Calculations on TaVAl6 (Cmmm) with r2SCAN meta-GGA yield a mean atomic volume of 15 Å³/atom.
Calculations on PbGeTeO6 (P-6c2) with DFT (PBEsol) yield a bulk modulus of 111 GPa.
Calculations on Sc6AsP2Sb3 (C2/m) (under biaxial strain of -0.5% in the (010) plane) with DFT (PBEsol) yield a mean atomic volume of 21 Å³/atom.
Calculations on CaLa3Se4 (Cmmm) with LDA+SOC yield a D(E) averaged from about 0.2 eV below to about 0.2 eV above E_F of 0.500 states/eV per atom.
With DFT (PBEsol), we obtain for In4SiS4 (Cc) a min. In–1NN distance of 2.730 Å and a longest In–neighbour distance in the first coordination sphere of 3.659 Å.
Calculations on Zr2W3TiC6 (P4mm) (+2% (100) biaxial strain, out-of-plane dimension fixed) with DFT (PBEsol) yield a D(E) averaged from about 0.4 eV below to about 0.4 eV above E_F of 0.384 states/eV per atom, a ΔE vs. the undeformed cell of 18.10 meV atom⁻¹ and a ⟨σ_∥⟩ (tension positive) of 13.01 GPa.
With r2SCAN meta-GGA, we obtain for Ru6Al5Ga3 (Pm) (at the lattice parameters of Co6Al5Ga3) a D(E) averaged from about 0.4 eV below to about 0.4 eV above E_F of 0.388 states/eV per atom.
Calculations on AlIn2Sb3 (Imm2) (-1% [100] uniaxial strain) with r2SCAN meta-GGA yield a calculated E_gap of 0.0 eV.
With r2SCAN meta-GGA, we obtain for SbNO (Cc) an isotropic aggregate V_S of 1.603 km/s and a θ_D from elastic constants of 195.9 K.
With DFT (PBEsol), we obtain for Li4PtO4 (I4/m) a mean atomic volume of 10 Å³/atom.
Calculations on NiRuCu6 (P4/mmm) with r2SCAN meta-GGA yield a calculated E_gap of 0.0 eV.
Calculations on Cu3Rh (P63/mmc) with r2SCAN meta-GGA yield a D(E) averaged from about 0.2 eV below to about 0.2 eV above E_F of 0.766 states/eV per atom.
Calculations on Ni3PO7 (R3m) with r2SCAN meta-GGA yield a net magnetic moment μ of 0.0 μ_B/atom.
Calculations on Co7SnAl4 (P-3m1) with r2SCAN meta-GGA (remark: doubtful) yield a C44 of 64.68 GPa, a Voigt-Reuss-Hill Poisson ratio ν_VRH of 0.275, a polycrystalline longitudinal sound velocity of 6.047 km/s, an isotropic aggregate V_S of 3.370 km/s and a θ_D from elastic constants of 482.8 K.
With HSE06 hybrid DFT, we obtain for TaW3Mo4Ru4Pt4 (Immm) (under biaxial strain of -3% in the (001) plane) a calculated E_gap of 0.0 eV.
With r2SCAN meta-GGA, we obtain for Ca2LaAsO6 (P21/c) an E_form of -2.8 eV atom⁻¹.